DFT (PBEsol) run on MgSc2Ru [P4/mmm] finished: density of states N(E) averaged over approximately E_F ± 0.2 eV = 0.535 states/eV per atom, ⟨v_F⟩ = 3.520 10⁵ m/s
DFT (PBEsol) run on Sc3SbBi2 [P-3m1] finished: density of states N(E) averaged over approximately E_F ± 0.2 eV = 0.200 states/eV per atom
r2SCAN meta-GGA run on Zr3TaC2N2 [R-3m], -1.5% biaxial strain in the (0001) plane finished: density of states N(E) averaged over approximately E_F ± 0.2 eV = 0.289 states/eV per atom, E_strain = 9.129 meV per atom, mean in-plane stress (negative in compression) = -8.281 GPa
HSE06 hybrid DFT run on potassium bismuth niobium oxide (KBiNb2O6) [P4mm] finished: density of states N(E) averaged over approximately E_F ± 0.2 eV = 0.310 states/eV per atom